With r2SCAN ΔSCF on r2SCAN+rVV10 geometries, we obtain for a surface Co atom (bonded to H and 9 Co; level with the adsorbate-free surface's top heavy atom; one of 2 alike) beside the adsorbed product of the step BH3 → BH2* + H* on bare Co(0001) (coverage 1.19 per nm²) (remark: its lab check passed, but had no case like this; the product may have lower forms; about the mean of a spin-split line) a Co 2p3/2 BE shift from the substrate signal of -0.04 eV, an initial-state contribution to the Co 2p3/2 core-level shift relative to the substrate peak of -0.07 eV and a final-state relaxation term in BE(Co 2p3/2) − BE(substrate Co 2p3/2) of 0.03 eV.
With HSE06 ΔSCF on r2SCAN+rVV10 geometries, we obtain for a Co atom (in a molecule with no bond to the surface; bonded to 5 C and Co; one of 2 alike) of intact adsorbed dicobalt hexacarbonyl tert-butylacetylene on α-cristobalite SiO₂ (101) with silanol number αOH = 4.9 nm⁻² (single silanols) (surface concentration Γ = 0.61 nm⁻²) (remark: not checked against measurements; less sure for a transition metal in a compound) a core-level Co 2p3/2 binding-energy shift (relative to Co bonded to 5 C and Co in gaseous CCTBA) of -0.34 eV.